Simulation summary

OsRuPO₅ (C2/c) by MACE-MPA-0 (machine-learned potential) → volume 11.5 Å³ per atom
Pd₁₃Te₃ (Fd3̄m), In on the Pd site (InPd) (next to 10 Pd and 4 Te), 1 out of 26 by r2SCAN meta-GGA → density of states within about 0.4 eV of the Fermi level 0.553 states/eV per atom
TiCo3 (I4/mmm), (100) surface, 7.1 Å film by WC (remark: doubtful) → net moment 0.70 μB per atom
Pd₈Co (I4/mmm) by EAM (force field) → elastic constant C44 80.29 GPa, Poisson's ratio (Hill average) 0.373, longitudinal speed of sound in a polycrystal 4.856 km/s, transverse speed of sound in a polycrystal 2.186 km/s, elastic Debye temperature 301.9 K
FeScC₂(100) (P4/nmm), 6.6 Å slab by r²SCAN+rVV10 → net moment 0.58 μB per atom
Ag₃Au₂La₄(112̄0) (P3̄m1), 10.2 Å slab by BLYP → calculated band gap 0.00 eV
HgBaSe₂ (Pmc2₁), Cl on the Se site (ClSe) (site 4 of 4), 1 out of 16 by GAM (remark: doubtful) → net spin moment of the cell 0.333 μB, largest spin moment on one atom 0.054 μB
SrRbCl₂Br(101) (P4/mbm), 7.0 Å slab by r2SCAN meta-GGA (remark: doubtful: the cells may differ in a second way, such as a distortion that only some of them made, so their differences needn't come from the stated change) → calculated smallest direct gap 4.996 eV